GeSi3C3Sn (space group Cm), +1.5% biaxial strain in the (001) plane by DFT-r2SCAN -> d_max from Si to its first coordination shell 1.990 angstrom, strain perpendicular to the (001) plane -0.870 %
TiSi (titanium monosilicide) (space group Cmmm) by DFT (LDA) -> d_max from Si to its first coordination shell 2.779 angstrom
TiPtSi2 (space group Pmmm), -2.4% uniaxial strain along [010] by DFT-PBEsol -> d_max from Si to its first coordination shell 2.844 angstrom, average transverse strain 1.338 %
Ti2SiGe (space group Pmmm), -3% biaxial strain in the (001) plane by DFT-PBE -> d_max from Si to its first coordination shell 2.958 angstrom, strain perpendicular to the (001) plane 4.020 %
TiTaVSi6 (space group P2), -1% biaxial strain in the (100) plane by DFT-r2SCAN -> d_max from Si to its first coordination shell 3.223 angstrom, strain perpendicular to the (100) plane 0.331 %
WMo2Si6 (space group C222), +3% biaxial strain in the (010) plane by DFT-r2SCAN -> d_max from Si to its first coordination shell 2.731 angstrom, strain perpendicular to the (010) plane -1.219 %
CoNi3Ge2Si2 (space group Pm), -0.8% biaxial strain in the (010) plane by DFT-PBE -> d_max from Si to its first coordination shell 2.796 angstrom, strain perpendicular to the (010) plane 1.288 %
CoPdNi2Si8 (space group Cm), at 3 GPa by DFT-r2SCAN -> d_max from Si to its first coordination shell 2.928 angstrom, relative volume change -1.728 %